{"compound": "Co₇Cu", "space_group": "Imm2", "method": "MACE-MPA-0 (machine-learned potential)", "volume [Å³/atom]": 11.0}
{"compound": "Al₃B₄N₇", "space_group": "R3m", "system": "+1% uniaxial strain along [11-20]", "method": "DFT (PBEsol)", "volume [Å³/atom]": 7.9}